Computed values

Compound	Symmetry	Functional	Remark	Energy of mixing from ZnO and MgO in the Fm-3m structure [meV/atom]
cubic MgZn7O8 (magnesium zinc oxide)	Fm-3m, no. 225	PBE	doubtful: it includes the strain energy of another functional's geometry	-1.860
cubic MgZn3O4 (magnesium zinc oxide)	Pm-3m, no. 221	r2SCAN	-	-2.711